Computed values

Au4GaLa (Cmcm) by r2SCAN => theoretical bandgap 0.00 eV
I6InNa3Rb2 (C2/m) by r2SCAN+rVV10 => number of electrons in occupied 4p states per Rb atom 6.0, VBM-referenced center of mass of the occupied Rb 4p partial DOS -10.54 eV, number of electrons in occupied 5s states per In atom 2.0, VBM-referenced center of mass of the occupied In 5s partial DOS -2.75 eV, number of electrons in occupied 5p states per In atom 1.0, number of electrons in occupied 5p states per I atom 5.6
MgNb4O12V (P1) by r2SCAN+U => splitting between the top valence band and the next same-spin band 0.01 eV
Al6NiSi4Y2 (R-3m) by r2SCAN => nearest-neighbour Ni–Al distance 2.38 Å, nearest-neighbour Al–Si distance 2.47 Å, nearest-neighbour Y–Si distance 2.91 Å
HfNbGe (Pnma) by r2SCAN => unscreened free-electron (Drude) plasma energy 3.15 eV, smallest principal value of unscreened ħω_p 2.62 eV, lowest plasmon energy 19.27 eV, fraction of incident sunlight absorbed by an opaque specimen 46 %, visible light transmittance of a 10 nm film 23 %, spectral extent of optical hyperbolicity 0.00 eV
chalcopyrite GaInP2 by r2SCAN => Pugh's ratio B/G 1.74, speed of sound (longitudinal) 5.52 km/s, shear sound velocity 3.14 km/s, average acoustic velocity 3.49 km/s, Debye temperature 367 K, κ_min 0.82 W m-1 K-1
HfIn2Mg (P4/mmm) by r2SCAN => plasma frequency 4.76 eV, rms Fermi velocity ⟨v_F²⟩^(1/2) 6.60 ×10⁵ m/s, ρλ 15.2 ×10⁻¹⁶ Ω m², minimum unscreened plasma frequency 4.64 eV, ω_p,max 5.00 eV, ρλ product along the best axis 13.5 ×10⁻¹⁶ Ω m²
O8PtRbS2 (P-1) by HSE06 => theoretical direct gap E_g^dir 1.81 eV